* 3C-GaP, Te<sub>P</sub>-V<sub>P</sub> pair, charge +1, spin 1/2, about C1 symmetry, nucleus: P with 4 Ga at 2.35 to 2.38 Å, 2.38 Å from the atom with the most spin: hybrid DFT (HSE06) (remark: this charge is never the stable one; the isotropic part lacks core polarization) ³¹P A-tensor principal component of least magnitude 71.9 MHz, ³¹P hyperfine parameter A<sub>yy</sub> (principal value of intermediate magnitude) 75.1 MHz, largest-magnitude principal value of the ³¹P hyperfine tensor 117 MHz